Calculated properties

compound & space group & case & method & remark & result \\
\hline
W & Im-3m & ordered alloy with Zr on 1 of 16 W sites, neutral W15Zr cell of symmetry Pm-3m, in tension along [100], other stresses relaxed & DFT-PBEsol & - & Cauchy stress at 1% tensile strain 4.18 GPa; Cauchy stress at 2.5% tensile strain 9.92 GPa; Cauchy stress at 5% tensile strain 17.4 GPa; Cauchy stress at 7.5% tensile strain 23.0 GPa; Cauchy stress at 10% tensile strain 26.5 GPa; Cauchy stress at 12.5% tensile strain 28.4 GPa \\
single Ti adatom on 3% biaxially tensile-strained Cu(100) & - & - & r2SCAN+rVV10 & this method missed its lab check on metal adatoms & adsorption energy referenced to the isolated gas-phase atom (negative if bound) -3.504 eV \\